{"compound": "ordered Mg₀.₂₅Zn₀.₇₅O", "space_group": "Amm2, orthorhombic", "system": "-3.6% uniaxial strain along [010], other dimensions held", "method": "r2SCAN+D3(BJ)", "ΔE vs. the undeformed cell [meV per atom]": 10.97, "σ_uniaxial (tensile > 0) [GPa]": -8.326}
{"compound": "In4Ga2P3Sb3", "space_group": "Cm", "system": "-1.6% biaxial strain in the (001) plane", "method": "LAK", "ΔE vs. the undeformed cell [meV per atom]": 4.589, "half-trace of the in-plane stress tensor (compression negative) [GPa]": -1.626}
{"compound": "1T-hafnium disulfide", "system": "+2% uniaxial strain along [1-100], other dimensions held", "method": "r2SCAN+D3(BJ)-ATM", "ΔE vs. the undeformed cell [meV per atom]": 4.125, "σ_uniaxial (tensile > 0) [GPa]": 2.886}
{"compound": "ZrHfO4", "space_group": "P-4m2", "system": "+2.4% uniaxial strain along [110]", "method": "PET-OMat-S (machine-learned potential)", "ΔE vs. the undeformed cell [meV per atom]": 8.024, "σ_uniaxial (tensile > 0) [GPa]": 9.404}
{"compound": "LiBiO₂", "space_group": "P4mm, tetragonal", "system": "+3% biaxial strain in the (100) plane", "method": "MACE-MPA-0+D3(BJ) (machine-learned potential)", "remark": "doubtful: the cell's symmetry or starting geometry may have kept it from a lower structure", "ΔE vs. the undeformed cell [meV per atom]": 0.548, "half-trace of the in-plane stress tensor (compression negative) [GPa]": 0.242}
{"compound": "ordered Sn₀.₅Ge₀.₅", "space_group": "P3m1, trigonal", "system": "+2% biaxial strain in the (0001) plane, other dimensions held", "method": "r²SCAN", "ΔE vs. the undeformed cell [meV per atom]": 8.047, "half-trace of the in-plane stress tensor (compression negative) [GPa]": 2.287}
{"compound": "Sr₃Ge₂As₄", "space_group": "P2₁/c, monoclinic", "system": "+2% biaxial strain in the (001) plane, other dimensions held", "method": "GGA-PBEsol", "ΔE vs. the undeformed cell [meV per atom]": 6.305, "half-trace of the in-plane stress tensor (compression negative) [GPa]": 1.861}
{"compound": "TaNbC", "space_group": "P3m1, trigonal", "system": "+4.5% biaxial strain in the (10-10) plane, other dimensions held", "method": "RPBE", "ΔE vs. the undeformed cell [meV per atom]": 89.41, "half-trace of the in-plane stress tensor (compression negative) [GPa]": 19.92}